r2SCAN+rVV10 predicts that the reaction 1/2 N2(g) → N(surface) on clean Mo(110) surface after uptake of 10.7 N atoms/nm² (0.84 nm² cell) (remark: this method missed its lab check; a rebuilt layer, which a real surface needn't reach) has a mean ΔE_rxn from zero up to this coverage of -1.63 eV and a ΔE_r averaged over the coverage interval starting at 7.2 nm⁻² and ending at this coverage of -1.05 eV.
HSE06 on r2SCAN geometries gives an O atom (bonded to 2 Ga and 1 Zn; 3.01 Å from the defect) at interstitial H (charge -1; as H on metal; nearest metals Ga at 1.6 Å, Zn at 2.1 Å, Ga at 3.2 Å, Zn at 3.4 Å and In at 3.7 Å) in low-density a-InGaZnO4 (ρ = 4.75 g/cm³) (remark: such values missed their lab check; a learned potential made the glass; usually not the lowest form at this charge; the sign means little, as η is near 1) an oxygen-17 quadrupolar coupling C_Q of 3.75 MHz.
r2SCAN on r2SCAN+rVV10 geometries gives intact adsorbed hexafluoroacetylacetone (enol) on TiN(111) with a mixed O/OH termination (O:OH = 2:1) filling all sites of the next N layer (coverage 1.08 per nm²) (remark: an idealized termination; a bond of the surface opens) a work function (WF) of the surface with the adsorbed species of 5.06 eV.
rev-vdW-DF2 predicts that dissociation of adsorbed CH3CH2CHC into CH3CHCHC* and H* on Si-terminated t-WSi2(112) (tetragonal) has a C-H bond length in the transition state (breaking bond) of 1.45 Å, a magnitude of the TS imaginary frequency with the slab atoms held fixed of 906 cm-1, a net adsorbate charge at the transition state from Bader analysis of -1.72 e and a zero-point energy correction to the forward activation energy of -0.17 eV.
r2SCAN-D4//ωB97X-D3(BJ) gives gaseous Al(OH)2 (name: dihydroxoaluminium) (remark: not checked against measurements) a vertical ionisation energy (VIE) of 8.27 eV, a vertical electron affinity EA_v of 0.96 eV, an electron affinity E(optimized neutral) − E(optimized anion) of 1.22 eV and an E(neutral) − E(anion) at the anion's equilibrium geometry of 1.58 eV.
r²SCAN predicts that B on Si's site next to Se on Si's site in diamond cubic Si [Fd-3m] (charge +1, C3v symmetry, atom: the defect's B, with 3 Si and 1 Se as neighbours) has a largest principal self-force constant with all other atoms frozen of 14.9 eV/Å², an on-site force constant along the intermediate principal axis (all other atoms fixed) of 14.7 eV/Å² and a self-force constant along the softest principal axis with the rest of the lattice frozen of 2.80 eV/Å².
r2SCAN+rVV10 predicts that a top Mg atom (originally bonded to 5 F) carrying 2 NMe2 (the surface has 2 F fewer) on (110) MgF2 surface (1.58 nm² cell) (remark: a state may be metastable) has a Mg Bader charge of 1.76 e, an overall QTAIM (Bader) charge of the ligands of -1.65 e, an outward relaxation of the Mg atom of 0.93 Å, a shortest bond length between the Mg atom and the surface of 2.04 Å and a number of surface bonds retained by the Mg atom of 4.
r2SCAN-D4//ωB97X-D3(BJ) gives the reactant complex of the gas-phase ligand exchange Rh(MeCp)(chd) + AlH3 → RhH(chd) + AlH2(MeCp) (singlet; chd: 1,3-cyclohexadiene) (remark: not checked against measurements) a H − H(separated reactants) at 298 K of -51.4 kJ mol⁻¹.
transition-state theory with Eckart tunneling on ωB97M-V//ωB97X-D3(BJ) predicts that the gas-phase ligand exchange GaF3 + Si2H6 → GaHF2 + SiH3SiH2F (remark: not checked against measurements; overstated, as the saddle lies below the reactants) has a log₁₀ of the rate coefficient in cm³ molecule⁻¹ s⁻¹ at 100 °C in the high-pressure limit of -14.7, a log₁₀ of the rate coefficient in cm³ molecule⁻¹ s⁻¹ at 200 °C in the high-pressure limit of -14.5, a log₁₀ of the rate coefficient in cm³ molecule⁻¹ s⁻¹ at 300 °C in the high-pressure limit of -14.4 and a log₁₀ of the rate coefficient in cm³ molecule⁻¹ s⁻¹ at 400 °C in the high-pressure limit of -14.2.
RPBE//rev-vdW-DF2 gives the reaction Mo(s) + MoOCl3(g) → 3/2 MoCl2(s) + 1/2 MoO2(s) (remark: this method missed its lab check, putting depositions too far uphill) a reaction energy (electronic) of -0.93 eV, a reaction free energy at 200 °C with each gas at 1 bar of 0.38 eV, a reaction free energy at 300 °C with each gas at 1 bar of 0.64 eV and a reaction free energy at 400 °C with each gas at 1 bar of 0.90 eV.
harmonic transition-state theory on r2SCAN+rVV10//rev-vdW-DF2 predicts that the decomposition of surface-bound CCCH2CH(O)O to surface-bound CCCH2CHO and oxygen adatom on W(110) (remark: the same calculation in rev-vdW-DF2 missed its lab check on barriers) has a log10 of the rate constant of the forward reaction in s⁻¹ at 200 °C of 7.7, a log10 of the rate constant of the forward reaction in s⁻¹ at 300 °C of 8.8, a log10 of the rate constant of the forward reaction in s⁻¹ at 400 °C of 9.5 and a log10 of the reverse rate coefficient in s⁻¹ per surface site at 300 °C, for unit coverages of the reacting species of -0.5.
scalar-relativistic LDA predicts that an isolated pair of neutral Na and Pt atoms (lowest electronic state found, relative to the separate atoms) (remark: not checked against measurements; lacks spin-orbit coupling, which matters here) has a V(r = 1.5 Å) of 8.076 eV, a V(r = 1.6 Å) of 4.427 eV, a V(r = 1.8 Å) of 0.564 eV, a V(r = 2 Å) of -1.366 eV and a V(r = 2.2 Å) of -2.441 eV.
ωB97M-V//ωB97X-D3(BJ) predicts that the gas-phase dissociation SeH(vinyl)⁻ → SeH + C2H3⁻ (remark: not checked against measurements; the ion is at best metastable) has a D(0 K) of 1.56 eV.
CCSD(T)//PBE0-D3(BJ) gives the gas-phase reaction Sn(SiH3)4 → Sn(SiH3)3 + SiH3 a BDE_298 of 265.9 kJ mol⁻¹.
rev-vdW-DF2 gives MoBr on the Si-terminated (110) surface of Mo3Si a net Bader charge of the adsorbate of 0.04 e, an adsorbate-induced work function change, one adsorbate per 1.35 nm² of 0.38 eV and an ω_max of the adsorbate (harmonic) of 287 cm-1.
HSE06 predicts that an O vacancy with added NH near the interface of amorphous Al2O3 on amorphous InGaZnO4 (0.4 Å into the amorphous Al2O3 from interface 2) (remark: one site in one model; the passivant doesn't stay bonded at the defect) has a spin-only total magnetic moment of the supercell, charge state +2 of 0.00 μ_B.